Crystal & Case & Functional & Remark & Core-level C 1s binding energy (from the vacuum level of the adsorbate-free surface, calibrated to one measured line) [eV] \\
\hline
(101) face of alpha-cristobalite SiO2 carrying 4.9 hydroxyls per square nanometre as single silanols & C atom (in C9H17HfN2O3; bonded to H, O and 2 C; one of 2 alike) of the adsorbed product of the step O-Hf(C5H5)(NMe2)2* + O3 → O-Hf(NMe2)2(C5H5O3)* (earlier: HfCp(NMe2)3 binds at O-H and loses NMe2 as HNMe2), areal coverage of 0.61 per square nanometer & HSE06 ΔSCF on r²SCAN+rVV10 geometries & its lab check passed, but had no case like this; the product may have lower forms & 291.70 \\